crystal, symmetry, functional, remark, result
HgMg2S4Zn, No. 115, PBEsol, -, stiffness matrix element C13 55.09 GPa; stiffness matrix element C33 77.01 GPa; stiffness matrix element C44 27.35 GPa; polycrystalline Poisson's ratio ν (Hill average) 0.358; longitudinal wave speed c_L in a polycrystal 4.651 km/s; isotropic aggregate V_S 2.186 km/s
C2SiZr, No. 186, PBEsol, -, stiffness matrix element C13 125.0 GPa; stiffness matrix element C33 253.7 GPa; stiffness matrix element C44 17.12 GPa; polycrystalline Poisson's ratio ν (Hill average) 0.379
MgPd2Zn, No. 123, PBEsol, -, stiffness matrix element C13 118.1 GPa; stiffness matrix element C33 143.9 GPa; stiffness matrix element C44 80.49 GPa; orientationally averaged unscreened plasma frequency 6.801 eV; in-plane Drude plasma frequency 6.020 eV; ω_p ∥ c 8.141 eV
Cl6IrLiRb2, No. 87, r2SCAN, doubtful, stiffness matrix element C13 21.21 GPa; stiffness matrix element C33 40.99 GPa; stiffness matrix element C44 17.11 GPa; polycrystalline Poisson's ratio ν (Hill average) 0.288; longitudinal wave speed c_L in a polycrystal 3.410 km/s; isotropic aggregate V_S 1.861 km/s
Ni2PdW, No. 119, PBEsol, -, stiffness matrix element C13 207.6 GPa; stiffness matrix element C33 397.4 GPa; stiffness matrix element C44 141.8 GPa; polycrystalline Poisson's ratio ν (Hill average) 0.330; longitudinal wave speed c_L in a polycrystal 5.501 km/s; isotropic aggregate V_S 2.769 km/s
B5InP6, No. 146, PBEsol, -, stiffness matrix element C13 37.02 GPa; stiffness matrix element C33 343.3 GPa; stiffness matrix element C44 88.07 GPa; polycrystalline Poisson's ratio ν (Hill average) 0.190; Vickers hardness (empirical model) 16.21 GPa; longitudinal wave speed c_L in a polycrystal 8.742 km/s
HgMgS4Zn2, No. 156, PBEsol, -, stiffness matrix element C13 46.14 GPa; stiffness matrix element C33 125.1 GPa; stiffness matrix element C44 17.33 GPa; polycrystalline Poisson's ratio ν (Hill average) 0.350; longitudinal wave speed c_L in a polycrystal 4.528 km/s; isotropic aggregate V_S 2.174 km/s
Al4S2SiSn, No. 82, LDA, -, stiffness matrix element C13 47.89 GPa; stiffness matrix element C33 95.92 GPa; stiffness matrix element C44 41.57 GPa; polycrystalline Poisson's ratio ν (Hill average) 0.285; longitudinal wave speed c_L in a polycrystal 6.003 km/s; isotropic aggregate V_S 3.293 km/s
VGeSb, I4mm, PBEsol, -, stiffness matrix element C13 73.31 GPa; stiffness matrix element C33 179.9 GPa; stiffness matrix element C44 85.44 GPa; polycrystalline Poisson's ratio ν (Hill average) 0.222; longitudinal wave speed c_L in a polycrystal 5.326 km/s; isotropic aggregate V_S 3.183 km/s
NbPtTa2, No. 123, PBEsol, -, stiffness matrix element C13 210.6 GPa; stiffness matrix element C33 276.1 GPa; stiffness matrix element C44 81.10 GPa; polycrystalline Poisson's ratio ν (Hill average) 0.363; longitudinal wave speed c_L in a polycrystal 4.525 km/s; isotropic aggregate V_S 2.097 km/s
MnNi5P, No. 123, PBEsol, -, stiffness matrix element C13 156.4 GPa; stiffness matrix element C33 308.7 GPa; stiffness matrix element C44 109.6 GPa; maximum spin magnetic moment on a single atom 3.322 Bohr magnetons; polycrystalline Poisson's ratio ν (Hill average) 0.304; longitudinal wave speed c_L in a polycrystal 6.431 km/s
Lu2Y2GaN5, R-3m, HSE06, -, stiffness matrix element C13 89.21 GPa; stiffness matrix element C33 371.7 GPa; stiffness matrix element C44 93.97 GPa; polycrystalline Poisson's ratio ν (Hill average) 0.302; longitudinal wave speed c_L in a polycrystal 5.902 km/s; isotropic aggregate V_S 3.141 km/s